Calculated properties

formula & space group & case & method & average distance from Hf to its 5 nearest neighbors [angstrom] & average distance from Ti to its 5 nearest neighbors [angstrom] \\
\hline
HfTiW4N2 & P21/m & 2 + 2 superlattice & r2SCAN meta-GGA & 2.251 & 2.195 \\